Calculated properties

DFT-r2SCAN predicts that SrPd(IO3)4 [P1] has a zz component of the Sr electric-field-gradient tensor in its principal axis system of 6.06 ×10²¹ V/m², a Sr quadrupolar asymmetry parameter ηQ of 0.70, a Sr quadrupolar coupling constant CQ (absolute value) of 44.7 MHz and a highest pure quadrupole resonance frequency of strontium of 7.14 MHz.
r2SCAN+rVV10 gives SrAl4Te7 [Pmn21] a zz component of the Sr electric-field-gradient tensor in its principal axis system of -3.45 ×10²¹ V/m², a Sr quadrupolar asymmetry parameter ηQ of 0.50, a Sr quadrupolar coupling constant CQ (absolute value) of 25.4 MHz and a highest pure quadrupole resonance frequency of strontium of 4.15 MHz.
DFT-r2SCAN gives monoclinic ordered ZnSnAs0.5P1.5 [C2] a zz component of the Zn electric-field-gradient tensor in its principal axis system of 1.46 ×10²¹ V/m², a Zn quadrupolar asymmetry parameter ηQ of 0.20, a Zn quadrupolar coupling constant CQ (absolute value) of 4.30 MHz, a highest pure quadrupole resonance frequency of zinc of 1.28 MHz, a zz component of the Sn electric-field-gradient tensor in its principal axis system of -0.77 ×10²¹ V/m² and a Sn quadrupolar asymmetry parameter ηQ of 0.39.
DFT-r2SCAN gives hexagonal ordered ScMg0.5Zn0.5Ga [P-6m2] a zz component of the Sc electric-field-gradient tensor in its principal axis system of -2.87 ×10²¹ V/m², a Sc quadrupolar asymmetry parameter ηQ of 0.00, a Sc quadrupolar coupling constant CQ (absolute value) of 15.3 MHz, a highest pure quadrupole resonance frequency of scandium of 3.27 MHz, a zz component of the Mg electric-field-gradient tensor in its principal axis system of 2.12 ×10²¹ V/m² and a Mg quadrupolar asymmetry parameter ηQ of 0.00.
r2SCAN+rVV10 predicts that K3Bi2ScTe6 [C2/m] has a zz component of the Bi electric-field-gradient tensor in its principal axis system of -1.79 ×10²¹ V/m², a Bi quadrupolar asymmetry parameter ηQ of 0.12, a Bi quadrupolar coupling constant CQ (absolute value) of 18.2 MHz, a highest pure quadrupole resonance frequency of bismuth of 3.04 MHz, a zz component of the Sc electric-field-gradient tensor in its principal axis system of 0.34 ×10²¹ V/m² and a Sc quadrupolar asymmetry parameter ηQ of 0.50.
DFT-r2SCAN gives hexagonal Au1 Ti1 Zn1 [P-62m] a zz component of the Ti electric-field-gradient tensor in its principal axis system of -2.47 ×10²¹ V/m², a Ti quadrupolar asymmetry parameter ηQ of 0.68, a Ti quadrupolar coupling constant CQ (absolute value) of 14.8 MHz, a highest pure quadrupole resonance frequency of titanium of 3.01 MHz, a zz component of the Zn electric-field-gradient tensor in its principal axis system of 3.20 ×10²¹ V/m² and a Zn quadrupolar asymmetry parameter ηQ of 0.09.
r2SCAN+rVV10 predicts that monoclinic C7H9CuMo3N5O10 [P21/m] has a zz component of the Cu electric-field-gradient tensor in its principal axis system of -13.3 ×10²¹ V/m², a Cu quadrupolar asymmetry parameter ηQ of 0.06, a Cu quadrupolar coupling constant CQ (absolute value) of 70.8 MHz and a highest pure quadrupole resonance frequency of copper of 35.4 MHz.
DFT-r2SCAN gives rhombohedral Bi1 Na6 O6 Rb1 [R-3m] a zz component of the Rb electric-field-gradient tensor in its principal axis system of -10.7 ×10²¹ V/m², a Rb quadrupolar asymmetry parameter ηQ of 0.00, a Rb quadrupolar coupling constant CQ (absolute value) of 34.5 MHz, a highest pure quadrupole resonance frequency of rubidium of 17.2 MHz, a zz component of the Na electric-field-gradient tensor in its principal axis system of -1.85 ×10²¹ V/m² and a Na quadrupolar asymmetry parameter ηQ of 0.91.
DFT-r2SCAN gives orthorhombic Ba3 Ga2 Si2 [Immm] a zz component of the Ga electric-field-gradient tensor in its principal axis system of 2.78 ×10²¹ V/m², a Ga quadrupolar asymmetry parameter ηQ of 0.70, a Ga quadrupolar coupling constant CQ (absolute value) of 11.5 MHz, a highest pure quadrupole resonance frequency of gallium of 6.19 MHz, a zz component of the Si electric-field-gradient tensor in its principal axis system of 1.88 ×10²¹ V/m² and a Si quadrupolar asymmetry parameter ηQ of 0.75.
DFT-r2SCAN predicts that tetragonal Ge3 Ir4 V1 Y2 [P-4m2] has a zz component of the Y electric-field-gradient tensor in its principal axis system of 2.97 ×10²¹ V/m², an Y quadrupolar asymmetry parameter ηQ of 0.70, a zz component of the V electric-field-gradient tensor in its principal axis system of -1.10 ×10²¹ V/m², a V quadrupolar asymmetry parameter ηQ of 0.00, a V quadrupolar coupling constant CQ (absolute value) of 1.38 MHz and a highest pure quadrupole resonance frequency of vanadium of 0.297 MHz.
DFT-r2SCAN predicts that hexagonal Al5 Ba4 In1 Sr1 [P-6m2] has a zz component of the Sr electric-field-gradient tensor in its principal axis system of -1.22 ×10²¹ V/m², a Sr quadrupolar asymmetry parameter ηQ of 0.00, a Sr quadrupolar coupling constant CQ (absolute value) of 8.96 MHz, a highest pure quadrupole resonance frequency of strontium of 1.49 MHz, a zz component of the In electric-field-gradient tensor in its principal axis system of 3.26 ×10²¹ V/m² and an In quadrupolar asymmetry parameter ηQ of 0.00.
DFT-r2SCAN predicts that hexagonal Al6 Mg2 Y1 [P6/mmm] has a zz component of the Y electric-field-gradient tensor in its principal axis system of -2.74 ×10²¹ V/m², an Y quadrupolar asymmetry parameter ηQ of 0.00, a zz component of the Mg electric-field-gradient tensor in its principal axis system of -0.40 ×10²¹ V/m², a Mg quadrupolar asymmetry parameter ηQ of 0.00, a Mg quadrupolar coupling constant CQ (absolute value) of 1.93 MHz and a highest pure quadrupole resonance frequency of magnesium of 0.579 MHz.
DFT-r2SCAN gives Sr2Pd4AuSn3 [P-4m2] a zz component of the Sr electric-field-gradient tensor in its principal axis system of 1.00 ×10²¹ V/m², a Sr quadrupolar asymmetry parameter ηQ of 0.65, a Sr quadrupolar coupling constant CQ (absolute value) of 7.38 MHz and a highest pure quadrupole resonance frequency of strontium of 1.19 MHz.
DFT-r2SCAN predicts that Rb2KNpO5 [Immm] has a zz component of the Rb electric-field-gradient tensor in its principal axis system of -8.11 ×10²¹ V/m², a Rb quadrupolar asymmetry parameter ηQ of 0.07, a Rb quadrupolar coupling constant CQ (absolute value) of 26.2 MHz, a highest pure quadrupole resonance frequency of rubidium of 13.1 MHz, a zz component of the K electric-field-gradient tensor in its principal axis system of 2.75 ×10²¹ V/m² and a K quadrupolar asymmetry parameter ηQ of 0.02.
DFT-r2SCAN gives tetragonal ordered Mg0.5Zn0.5Ni [I4/mmm] a zz component of the Mg electric-field-gradient tensor in its principal axis system of -0.23 ×10²¹ V/m², a Mg quadrupolar asymmetry parameter ηQ of 0.00, a Mg quadrupolar coupling constant CQ (absolute value) of 1.11 MHz, a highest pure quadrupole resonance frequency of magnesium of 0.333 MHz, a zz component of the Ni electric-field-gradient tensor in its principal axis system of 1.20 ×10²¹ V/m² and a Ni quadrupolar asymmetry parameter ηQ of 0.00.
DFT-r2SCAN predicts that monoclinic F1 Na1 O4 P1 Y1 [C2/m] has a zz component of the P electric-field-gradient tensor in its principal axis system of 1.13 ×10²¹ V/m², a P quadrupolar asymmetry parameter ηQ of 0.69, a zz component of the F electric-field-gradient tensor in its principal axis system of -1.57 ×10²¹ V/m² and a F quadrupolar asymmetry parameter ηQ of 0.42.